Task: estimate the WC result for anti-Ruddlesden–Popper Ca$_4$As$_2$O [No. 139].
Answer: calculated E$_g$ 1.13 eV

Task: estimate the HSE06+D3(BJ) result for oxygen [No. 136].
Answer: calculated E$_g$ 4.23 eV

Q: What does hybrid DFT (HSE06) give for BeHgGe2P4 [I-4]?
A: The calculated E$_g$ is 1.63 eV.

Q: What does hybrid DFT (HSE06) give for ordered Mg$_{0.2}$Cd$_{0.8}$O [No. 87] (uniaxial strain ∥ [100]: +2%)?
A: The calculated E$_g$ is 1.20 eV.

Q: What does DFT (LDA) give for LiHfRhSn [No. 216]?
A: The calculated E$_g$ is 1.46 eV.

Task: estimate the r²SCAN-L result for PbWO$_3$ [No. 65].
Answer: calculated E$_g$ 0.00 eV

Q: What does ωB97X give for ordered Rb$_{0.5}$K$_{0.5}$HSO$_3$ [No. 1]?
A: The calculated E$_g$ is 11.47 eV.

Task: estimate the DFT (LDA) result for Al2CS [I-42d].
Answer: calculated E$_g$ 1.56 eV

Q: What does GW (G0W0@r²SCAN) give for BeCdSeTe [No. 156]?
A: The calculated E$_g$ is 2.51 eV.

Task: estimate the PBEsol+DMFT result for PtCo$_3$Ga$_4$ [No. 146].
Answer: calculated E$_g$ 0.00 eV

Q: What does PBEsol+DMFT give for Ta$_3$Ir$_4$Ti [No. 123]?
A: The calculated E$_g$ is 0.00 eV.

Q: What does DFT (r2SCAN) give for orthorhombic CsPbBr3 [Pnma] (+1% uniaxial strain along [001])?
A: The calculated E$_g$ is 3.30 eV.

Task: estimate the PBE0 result for ScInGaAlAs$_4$ [No. 6] (under 0.5 GPa pressure).
Answer: calculated E$_g$ 2.07 eV

Task: estimate the HSE06+D3 result for ordered ZrS$_{0.2}$Se$_{1.8}$ [No. 156] (under 3 GPa pressure).
Answer: calculated E$_g$ 0.60 eV

Task: estimate the hybrid DFT (HSE06) result for Sc3TiSn2N2 [P3m1].
Answer: calculated E$_g$ 0.00 eV

Task: estimate the DSH result for carbon disulfide [No. 64] ((010) in-plane biaxial strain of +1.5%).
Answer: calculated E$_g$ 6.05 eV

Q: What does hybrid DFT (HSE06) give for UFe4Si4 [I4/m, #87] (+1.2% biaxial strain parallel to (001)) (remark: not the ground state)?
A: The calculated E$_g$ is 0.00 eV.

Task: estimate the DFT (r2SCAN) result for Ir2VAl [Fm-3m].
Answer: calculated E$_g$ 0.00 eV

Task: estimate the hybrid DFT (HSE06) result for In2Ga2PSb3 [P3m1] (on the lattice of In2Ga2AsSb3).
Answer: calculated E$_g$ 0.00 eV

Task: estimate the hybrid DFT (HSE06) result for Ti$_2$NbAl$_5$ [No. 139].
Answer: calculated E$_g$ 0.00 eV

Q: What does DFT (PBEsol) give for ordered CuTlSi$_{0.5}$Ge$_{0.5}$Se$_4$ [No. 5]?
A: The calculated E$_g$ is 0.32 eV.

Q: What does SCAN give for MnAu$_5$ [No. 59] (NSP calculation)?
A: The calculated E$_g$ is 0.00 eV.

Q: What does hybrid DFT (HSE06) give for MnFe$_2$Ga [No. 123]?
A: The calculated E$_g$ is 0.00 eV.

Task: estimate the B3LYP result for ordered In$_{0.25}$Al$_{0.625}$Ga$_{0.125}$Te$_{0.5}$S$_{0.5}$ [No. 8] ((100) in-plane biaxial strain of +3.6%, no out-of-plane cell relaxation).
Answer: calculated E$_g$ 1.31 eV

Task: estimate the RS-DDH result for C$_4$H$_8$N$_{10}$O$_8$ [No. 2].
Answer: calculated E$_g$ 5.17 eV

Task: estimate the hybrid DFT (HSE06) result for Cu$_2$NbVO$_6$ [No. 146] (uniaxial strain ∥ [0001]: -3%).
Answer: calculated E$_g$ 1.84 eV

Q: What does hybrid DFT (HSE06) give for Na3PSe4 [Pmn21]?
A: The calculated E$_g$ is 2.97 eV.

Task: estimate the HSE06+D3(BJ) result for ZnS$_2$C$_2$Se$_6$F$_6$ [No. 148].
Answer: calculated E$_g$ 0.47 eV

Task: estimate the SG4 result for C$_{10}$H$_4$Bi$_2$S$_2$ [No. 14].
Answer: calculated E$_g$ 0.00 eV

Task: estimate the HISS result for ordered V$_3$Sn$_{0.5}$Si$_{0.5}$ [No. 200].
Answer: calculated E$_g$ 0.00 eV

Task: estimate the DFT (r2SCAN) result for Sc5Pt4Si [P4/mmm].
Answer: calculated E$_g$ 0.00 eV

Q: What does r²SCANh give for Cs2LiNF6 [Fm-3m] (at 6 GPa)?
A: The calculated E$_g$ is 3.91 eV.